Calculated properties

Ag3PF6 (space group P-31m)
functional: r2SCAN+rVV10
volume per atom: 14 A^3/atom

Ba2RhSbO6 (space group Fm-3m)
functional: r2SCAN
volume per atom: 13 A^3/atom